| crystal | symmetry | measured | theory | energy of formation [eV/atom] |
|---|---|---|---|---|
| Fe₂Mo₃O₁₂ | P1̄, #2 | Fe2Mo3O12 (P21/c): formation enthalpy = -702 kcal/mol (298 K) | r2SCAN+U | -1.83 |
| Hf₃Zr₃AlBi₂ | P6̄2m, #189 | - | DFT (r2SCAN) | -0.43 |
| Cs₃NbF₆ | P1̄, #2 | - | DFT (r2SCAN) | -3.03 |
| Mg4RhZn | I4/mcm | - | DFT (r2SCAN) | -0.24 |